Calculated properties

At the r2SCAN meta-GGA level, BaAl2ZrO6 (C2/c, no. 15) shows a magnetic moment per atom of 0.00 Bohr magnetons per atom.
According to r2SCAN meta-GGA, ZrRh2Pt5Al4 (I4/mmm, no. 139) has a magnetic moment per atom of 0.00 Bohr magnetons per atom.
According to r2SCAN meta-GGA, LaYIrO5 (Cm, no. 8) has a magnetic moment per atom of 0.00 Bohr magnetons per atom.
At the r2SCAN meta-GGA level, Eu3Hf3Sb4 (C2/m, no. 12) (remark: the magnetic order is undecided) shows a magnetic moment per atom of 2.18 Bohr magnetons per atom.
At the r2SCAN+rVV10 level, CoGeS4 (P1, no. 1) (remark: the magnetic order is undecided) shows a magnetic moment per atom of 0.03 Bohr magnetons per atom.
According to r2SCAN meta-GGA, Mg2Hf3Ta2N8H2 (Fmmm) has a magnetic moment per atom of 0.00 Bohr magnetons per atom.
According to r2SCAN meta-GGA, NiGe4 (I4/mmm, no. 139) has a magnetic moment per atom of 0.00 Bohr magnetons per atom.
At the r2SCAN+rVV10 level, Ag2HgSiS4 (I-4, no. 82) shows a magnetic moment per atom of 0.00 Bohr magnetons per atom.
According to r2SCAN meta-GGA, H2Si2O3 (P321) has a magnetic moment per atom of 0.00 Bohr magnetons per atom.
According to r2SCAN+rVV10, Ge2S4F (P21/c) has a magnetic moment per atom of 0.00 Bohr magnetons per atom.
According to r2SCAN+U, MnWO4 (P2/c) has a magnetic moment per atom of 0.00 Bohr magnetons per atom.
According to r2SCAN+rVV10, Cu2BeSiTe4 (I-42m, no. 121) has a magnetic moment per atom of 0.00 Bohr magnetons per atom.
At the r2SCAN meta-GGA level, Zr2CN (R-3m, no. 166) shows a magnetic moment per atom of 0.00 Bohr magnetons per atom.
According to r2SCAN meta-GGA, Mo3N4 (P-31m, no. 162) has a magnetic moment per atom of 0.00 Bohr magnetons per atom.
At the r2SCAN meta-GGA level, LiSr6Ca4Cr6O26 (P-3) (remark: the magnetic order is undecided) shows a magnetic moment per atom of 0.12 Bohr magnetons per atom.
According to r2SCAN meta-GGA, K4CdSbAs (R3m, no. 160) has a magnetic moment per atom of 0.00 Bohr magnetons per atom.
According to r2SCAN meta-GGA, Ni2TaSi (Pmc21, no. 26) has a magnetic moment per atom of 0.00 Bohr magnetons per atom.
At the r2SCAN+rVV10 level, HfInBiSe (Cmm2, no. 35) shows a magnetic moment per atom of 0.00 Bohr magnetons per atom.
According to r2SCAN+rVV10, Bi2SiS5 (Pna21, no. 33) has a magnetic moment per atom of 0.00 Bohr magnetons per atom.
According to r2SCAN meta-GGA, CaIrO3F (Pbcn, no. 60) has a magnetic moment per atom of 0.00 Bohr magnetons per atom.
According to r2SCAN+rVV10, Mn3In2Al4Te7Se5 (Pmm2, no. 25) has a magnetic moment per atom of 0.00 Bohr magnetons per atom.
According to r2SCAN meta-GGA, NaSrP (P4/nmm, no. 129) has a magnetic moment per atom of 0.00 Bohr magnetons per atom.
According to revTPSS, MoMn4OsZn2C (Pmmm, no. 47) has a magnetic moment per atom of 0.97 Bohr magnetons per atom.
At the r2SCAN meta-GGA level, Li2IrTeSe5 (P21/c, no. 14) shows a magnetic moment per atom of 0.00 Bohr magnetons per atom.
According to r2SCAN meta-GGA, Mn9Si7N16 (P-4) has a magnetic moment per atom of 0.09 Bohr magnetons per atom.
According to r2SCAN meta-GGA, Y2Si (P-31m, no. 162) (remark: the magnetic order is undecided) has a magnetic moment per atom of 0.10 Bohr magnetons per atom.
According to HSE06+D3, YBiIrO5 (P-1, no. 2) has a magnetic moment per atom of 0.00 Bohr magnetons per atom.
According to r2SCAN+U, BaCoPtO4 (Pmc21, no. 26) has a magnetic moment per atom of 0.00 Bohr magnetons per atom.
At the r2SCAN+rVV10 level, Cu5Se3 (P42212, no. 94) shows a magnetic moment per atom of 0.00 Bohr magnetons per atom.
According to r2SCAN+rVV10, SnMoO3 (P21/c) has a magnetic moment per atom of 0.00 Bohr magnetons per atom.
According to r2SCAN+rVV10, ZnRuF7 (C2221) has a magnetic moment per atom of 0.00 Bohr magnetons per atom.
At the r2SCAN meta-GGA level, InHf3N5 (Cm, no. 8) shows a magnetic moment per atom of 0.00 Bohr magnetons per atom.